[DFT (PBEsol)] ordered Ag2Si0.5Ge0.5S3 [Cm], under 6 GPa pressure: calculated smallest direct gap = 1.050 eV